DFT results

MS0 predicts that Sn₂AgMgSr (#119) has a density of states within about 0.2 eV of the Fermi level of 0.217 states/eV per atom.